DFT results

crystal, system, method, remark, oxygen-17 quadrupolar coupling C_Q [MHz], EFG tensor asymmetry
amorphous InGaZnO4 with a low mass density of 4.75 g cm⁻³, "O atom (bonded to 2 In and 1 Zn; 2.62 Å from the defect) at interstitial H (charge +1; as a hydroxyl; nearest metals In at 2.6 Å, In at 2.6 Å, Ga at 2.8 Å, Zn at 3.4 Å and In at 3.5 Å)", r2SCAN, such values missed their lab check; a learned potential made the glass, 3.30, 0.66